Simulation summary

## AuCuAl₂O₄ (P-6m2)
LAK results
hole effective mass (harmonic mean over directions): 0.618 m_e